DFT results

| Formula | Symmetry | Case | Method | Interatomic distance for the most elongated W–W neighbor pair under 12.5% tensile strain [Å] | Interatomic distance for the most elongated W–W neighbor pair under 15% tensile strain [Å] |
|---|---|---|---|---|---|
| W | #229 | ordered alloy with osmium at a site fraction x = 1/16 on the tungsten sublattice, uncharged W15Os ordered cell, symmetry Pm-3m, pulled along [100] under uniaxial stress | r²SCAN | 3.586 | 3.650 |